Computed values

DD-RSH-CAM run on LBO (LiB3O5) [Pna21] finished: calculated smallest vertical gap relative to the band gap Eg, both from DD-RSH-CAM = 0.00 eV
DD-RSH-CAM with spin-orbit coupling run on CuSe2Br [P2_1/c, monoclinic] finished: calculated smallest vertical gap relative to the band gap Eg, both from DD-RSH-CAM = 0.04 eV
DD-RSH-CAM run on Ca3PCl3 [Pm-3m] finished: calculated smallest vertical gap relative to the band gap Eg, both from DD-RSH-CAM = 0.00 eV
DD-RSH-CAM with spin-orbit coupling run on Tl3NaCl4 [Pm-3m, cubic] finished: calculated smallest vertical gap relative to the band gap Eg, both from DD-RSH-CAM = 0.00 eV
DD-RSH-CAM with spin-orbit coupling run on KTl3Cl4 [Pm-3m] finished: calculated smallest vertical gap relative to the band gap Eg, both from DD-RSH-CAM = 0.00 eV
DD-RSH-CAM with spin-orbit coupling run on ReNaO4 [I4_1/a, tetragonal] finished: calculated smallest vertical gap relative to the band gap Eg, both from DD-RSH-CAM = 0.00 eV
DD-RSH-CAM with spin-orbit coupling run on Al3PSe3 [Pm, monoclinic] finished: calculated smallest vertical gap relative to the band gap Eg, both from DD-RSH-CAM = 0.08 eV
DD-RSH-CAM with spin-orbit coupling run on HgSeS2 [C2/c, monoclinic] finished: calculated smallest vertical gap relative to the band gap Eg, both from DD-RSH-CAM = 0.25 eV